First-principles data

Crystal	System	Theory	Distance from F to Ga (the 3 nearest Ga) [Å]	Stretching force constant between F and Ga (the 3 nearest Ga) [eV/Å²]	Distance from F to Ga (the 4th nearest Ga) [Å]	Stretching force constant between F and Ga (the 4th nearest Ga) [eV/Å²]
GaN	fluorine replacing nitrogen (F_{N}), charge state +2	DFT-r2SCAN	2.20	-0.5	2.29	-0.9